crystal; symmetry; functional; v_t (polycrystal) [km/s]; Debye temperature derived from elastic moduli [K]
CuNi2In; Cmcm; SevenNet-l3i5 (machine-learned potential); 2.027; 287.2
LaPt4CuAlGa; P2/m; PET-OMat-S (machine-learned potential); 1.717; 221.0